We ran MS-PBEl on the (101) surface of SnTe3 (P4/nmm) (8.3 Å film) (remark: doubtful) and found that its average DOS within approximately ±0.2 eV of the Fermi level is 0.346 states/eV per atom. We ran BLYP on a (10-10)-oriented surface of Ir3RuLa2 (P6_3/mmc, #194) (14.1-Å-thick slab) and found that its average DOS within approximately ±0.2 eV of the Fermi level is 0.843 states/eV per atom. We ran DFT (PBEsol) on a (001)-oriented surface of BiIn2Te (Cmcm, #63) (9.2-Å-thick slab) and found that its average DOS within approximately ±0.2 eV of the Fermi level is 0.347 states/eV per atom. We ran r2SCAN meta-GGA on CuMg3Sr (P2_1/m, #11) and found that its average DOS within approximately ±0.2 eV of the Fermi level is 0.501 states/eV per atom. We ran r2SCAN meta-GGA on a (100)-oriented surface of Sn2Ti2Sc2O (I4/mmm, #139) (4.1-Å-thick slab) and found that its average DOS within approximately ±0.2 eV of the Fermi level is 1.002 states/eV per atom. When the (010) surface of Ba6NO3F2 (C2/m) (17.6 Å film) is calculated with r2SCAN meta-GGA, the average DOS within approximately ±0.2 eV of the Fermi level is 0.262 states/eV per atom. When a (11-20)-oriented surface of La3P2S (P-3m1, #164) (6.3-Å-thick slab) is calculated with DFT (PBEsol), the average DOS within approximately ±0.2 eV of the Fermi level is 0.465 states/eV per atom. When a (001)-oriented surface of TaTiSb (I4/mmm, #139) (14.3-Å-thick slab) is calculated with BEEF-vdW, the average DOS within approximately ±0.2 eV of the Fermi level is 0.786 states/eV per atom.